NiFe(112̄0) in R3̄m, #166, 5.0 Å film by EAM (force field) => surface energy 1.85 J/m2
InTe(110) in C2/m, #12, 8.3 Å film by GGA-PBE => electron affinity 4.71 eV
Ge2ZrTiO8 in I-4 by GGA-PBEsol => static dielectric constant 25.7
Nb4As3P in C2 by GGA-PBEsol => density 7.779 g/cm³, mean distance to the nearest neighbour 2.565 Å, lattice constant a 4.823 Å, lattice constant b 11.51 Å, lattice constant c 4.823 Å, β of the conventional cell 90.32 °
SnMgO₂(010) in P2₁/m, #11, 5.3 Å film by GGA-PBE (remark: doubtful: it includes the strain energy of another functional's geometry) => surface energy 0.82 J/m2
GeSc₂Te₄(100) in I4̄m2, #119, 8.7 Å film by GGA-PBE => ionization potential 4.63 eV
MgSrBaTeO₆ in F4̄3m, #216, N at the O position, 16.7% N by GGA-PBEsol => net spin moment of the cell 1 μB
BiAlNi₆ in P4/mmm, #123, neutral Bi-site vacancy, 32-atom cell by GGA-PBEsol (remark: doubtful) => density of states within about 0.4 eV of the Fermi level 0.902 states/eV per atom, spin polarisation near the Fermi level -22.49 %
rock-salt VC(001) in Fm3̄m, #225, 18.8 Å film by GGA-PBE => surface energy 1.18 J/m2 [observed: VC (Fm-3m): mean surface energy = 1.35 J/m²]
Al5PAs4 in R3m by GGA-PBE => electron effective mass 0.33 m_e
monoclinic LiBO₂(010), 8.7 Å film by GGA-PBEsol => surface energy 0.61 J/m2
SnZnMg₃SiO₈ in R3m, #160 by GGA-PBEsol => bulk modulus 161 GPa
TiGeN₂O in Cc, #9 by AM05 (remark: doubtful: it includes the strain energy of another functional's geometry) => energy of mixing from Ti2N2O and Ge2N2O in the Cmc21 structure 29.62 meV/atom
MnNaO₂ in P2/c, #13, Pb at the Na position, 1 in 8 by GGA-PBE => lattice constant a 2.903 Å, lattice constant b 6.479 Å, lattice constant c 5.727 Å, mean distance from the doped site to its 6 nearest neighbours 2.502 Å, change in volume per atom 4.385 %
AuMg₃(0001) in P6₃/mmc, #194, 8.6 Å film by LDA => work function 3.41 eV
NiFeN in P4/mmm, #123, neutral Fe-on-Ni antisite, 24-atom cell by GGA-PBE => mean outward shift of the defect site's first shell of neighbours 0.005 Å, largest shift of a host atom 0.033 Å
AlCuNi(112̄0) in P3m1, #156, 4.0 Å film by GGA-PBE => work function 4.18 eV
WNbTa₄CN₅ in Pm, #6 by GGA-PBEsol => density of states within about 0.4 eV of the Fermi level 0.143 states/eV per atom, energy of mixing from Ta4Nb2CN5 and Ta4W2CN5 in the Pm structure -37.30 meV/atom
SnGeSe₂ in P2₁/m, #11, 2D slab, 2 layers by PBE0@PBE => computed band gap 1.69 eV
Cr₃MoB₄ in Amm2, #38, neutral Cr-site vacancy (site 2 of 2), 24-atom cell, from the pure elements by GGA-PBEsol => formation energy 2.72 eV
Ga₂SeS in P6₃mc, #186, As at the S position, under -1.5% of biaxial strain in the (0001) plane, 1 in 8 by SCAN (remark: doubtful: it includes the strain energy of another functional's geometry) => substitution energy 2.12 eV
AlBNAs in Cm, #8, neutral Al-on-As antisite, under -1.5% of biaxial strain in the (10-10) plane (on the ordered crystal's own axes), 36-atom cell by r²SCAN => computed gap between filled and empty levels 0.000 eV
fergusonite LaNbO4 in C2/c by GGA-PBEsol => shear modulus (Hill average) 53.51 GPa, Young's modulus (Hill average) 140.8 GPa, Poisson's ratio (Hill average) 0.316, longitudinal speed of sound in a polycrystal 5.739 km/s, transverse speed of sound in a polycrystal 2.979 km/s, elastic Debye temperature 416.1 K
Pt2Pd2GeSi3 in Pm by GGA-PBEsol => density of states within about 0.4 eV of the Fermi level 0.269 states/eV per atom
monoclinic NbAlO₄ by SevenNet-l3i5 (machine-learned potential) => volume 12.2 Å³/atom
Mg₃Cs₃BrCl₈ in Cm, #8 by PBE0@PBE => computed band gap 6.75 eV
Ga₂InAs₃ in R3, #146 by GGA-PBEsol => lattice constant a 7.087 Å, lattice constant c 20.24 Å
NaK₂Sb in P6₃mc, #186 by LDA (remark: doubtful: the cell and its end members may not have kept one structure) => energy of mixing from Na3Sb and K3Sb in the P63/mmc structure 32.52 meV/atom
B2 CsI(110), 16.5 Å film by r²SCAN => ionization potential 5.19 eV [observed: CsI (Pm-3m): ionisation energy = 6.4 eV (photoemission threshold)]
MoTiN₂ in P6̄m2, #187, Sb at the Mo position, 25% Sb by LDA => density of states within about 0.4 eV of the Fermi level 0.427 states/eV per atom
SrCa4La3 in Im-3m by GGA-PBEsol => bulk modulus 23 GPa
Ni₃PdSi₄ in Pm, #6 by MS2 => density of states within about 0.4 eV of the Fermi level 0.285 states/eV per atom